Calculated properties

| Crystal | System | Functional | Remark | Result |
|---|---|---|---|---|
| OH-terminated amorphous Ta2O5 (4.7 OH nm⁻²) | reaction Ru(PhEt)(Et-chd) → RuC8H12* + C8H10* (Ru(PhEt)(Et-chd) = (1-ethyl-1,4-cyclohexadiene)(ethylbenzene)ruthenium), lateral cell area: 1.27 nm² | optB88-vdW//r²SCAN+rVV10 | r2SCAN+rVV10 missed its lab check on barriers; a lower path may exist; crowded by its periodic images; one patch of a glass that a learned potential made; the saddle may be that of another motion; the slab has a lower form | energy barrier with respect to the adsorbed state 1.69 eV; ETS − E(separated reactants) 0.04 eV |
| interstitial O in amorphous In-Ga-Zn oxide (In:Ga:Zn = 2:1:1) | at a site where it rests at charge 0 as a peroxide ion, with O bonded to Zn at 2.09 Å, Zn at 2.13 Å, In at 2.36 Å, and O bonded to Ga at 1.95 Å, Zn at 2.08 Å, In at 2.36 Å, Fermi level at the conduction band minimum, against ½O2 | HSE | a learned potential made the glass; not checked against measurements, and a related check on crystals missed; one site in one model | formation energy at charge 0 0.92 eV |
| reaction CoCp(CO)2(g) + AlI3(g) + 5/2 H2(g) → CoAl(s) + CH3CHCH2(g) + C2H4(g) + 2 CO(g) + 3/2 I2(g) | - | ωB97M-V with measured sublimation enthalpies and rev-vdW-DF2's formation energy of the solid | this method missed its lab check | ΔHr at 298 K 1.05 eV |
| Ru(EtCp) adsorbed on Ru(10-15) | - | rev-vdW-DF2 | this method missed its lab check | E_f [reference phases: Ru(s), CH4(g), H2(g)] 4.34 eV |
| the gas-phase ion-pair formation e⁻ + SnMe(NMe2) → Sn(NMe2)⁺ + CH3⁻ + e⁻ | - | B2GP-PLYP-D3(BJ)//ωB97X-D3(BJ) | not checked against measurements | Eth (thermochemical, 0 K) 8.68 eV |
| gaseous RuCl2Br | name: bromodichlororuthenium | PBE0-D3(BJ)//ωB97X-D3(BJ) | not checked against measurements | vertical ionization potential 9.38 eV; VEA 2.92 eV; EA_ad 3.57 eV; vertical detachment energy of the anion 4.02 eV |
| adlayer of TaCp on Al-terminated Al3Ta(110) | simulation cell of 1.86 nm² in the surface plane | rev-vdW-DF2 | not checked against measurements; the program warned about an electronic state | ΔEf per adsorbate at 3.8 nm^-2 vs. Ta(s), CH4(g), H2(g), mean 4.94 eV |
| aqueous acid–base equilibrium [MoO2(C2H3O2)(OH)(H2O)2] ⇌ [MoO3(C2H3O2)(H2O)]⁻ + H⁺ + H2O | ligand, in any protonation state: acetate | ωB97M-V/SMD//B3LYP-D4 with 12 explicit outer waters | this method missed its lab check; the method's mean absolute error on like measurements is 1.6 log units | −log Ka at 25 °C 3.4; standard Gibbs energy of reaction (ΔrG°) at 25 °C 19.4 kJ/mol |